| Compound | Symmetry | Case | Method | Remark | Result |
|---|---|---|---|---|---|
| In3Ti4W | P4/mmm, no. 123 | - | MACE-MPA-0 (machine-learned potential) | - | volume 19 Å³ per atom |
| FeTi2V3 | R-3m, no. 166 | - | HSEsol | - | computed band gap 0.0 eV |
| K2TaNbO6 | Imm2 | - | mBEEF | - | computed smallest direct gap 2.548 eV |
| BaSiZn2 | Cmcm, no. 63 | - | PET-OMat-S (machine-learned potential) | without LO-TO splitting | highest zone-center phonon 245 cm⁻¹ |
| C4H4O2 | P2_1, no. 4 | - | r2SCAN+D3(BJ) | - | electron effective mass 1.83 electron masses |
| BiTeU | P4/nmm, no. 129 | +3% (001) biaxial strain, out-of-plane dimension fixed | HSE | - | density of states within about 0.2 eV of the Fermi level 0.265 states/eV per atom; spin polarisation near the Fermi level 36.02 %; largest spin moment on one atom 2.733 μB |
| In2O6PbSn | R-3, no. 148 | pressurized to 3 GPa | GLLB-SC | - | electron effective mass 0.34 electron masses |
| CLiNO | R3m, no. 160 | - | r²SCAN | doubtful | hole mass (harmonic mean over directions) 2.022 m_e |
| Hf4InPd5 | P4/mmm, no. 123 | - | BLYP | doubtful: it includes the strain energy of another functional's geometry | formation energy -0.6 eV per atom |
| C4CrSiTi2 | P3m1, no. 156 | - | r²SCAN | - | elastic constant C13 117.3 GPa; elastic constant C33 305.4 GPa; elastic constant C44 49.57 GPa; largest spin moment on one atom 1.841 μB; Poisson's ratio (Hill average) 0.327; longitudinal speed of sound in a polycrystal 8.464 km/s |
| CsPdRbSe2 | C2/m, no. 12 | C2/m atomic arrangement with 36% mixed pairs | r2SCAN+SOC | doubtful: it includes the strain energy of another functional's geometry | energy relative to the C2/m order with 71% unlike pairs -4.333 meV/atom |
| cesium cyanide | Cc, no. 9 | pressurized to 0.5 GPa | PET-OMAD-S (machine-learned potential) | - | bulk modulus 15 GPa |
| Ag2O2Pd | Immm, no. 71 | -2% (010) biaxial strain | HSE | - | computed band gap 1.1 eV |
| copper(II) sulfate | I-4, no. 82 | constrained to the AgSO4 lattice | r2SCAN+SOC | doubtful: the cells may be in different spin or electronic states, so their differences needn't come from the stated change | magnetic moment 0.2 μB per atom |
| MgO6SiY2 | R-3, no. 148 | - | GGA-PBEsol | - | static dielectric constant 28 |
| CoNi2PtSi8 | R-3m, no. 166 | pressurized to 6 GPa | r²SCAN | - | lattice constant a 3.800 Å; lattice constant c 37.82 Å; density 6.279 g/cm³; mean distance to the nearest neighbour 2.280 Å |